DFT results

Within HSEsol, the (100) surface of SrCuGaSi2 (I-4m2) (8.5 Å film) is found to have a theoretical bandgap of 0.00 eV. The (100) surface of Cd3S2Te (Imm2) (6.4 Å film) was studied in r2SCAN, where its theoretical bandgap equals 2.06 eV.